Simulation summary

formula; space group; method; permittivity at 633 nm (ε1); permittivity at 633 nm (ε2)
Zr3SiC; Cmcm; r2SCAN; 5.3; 15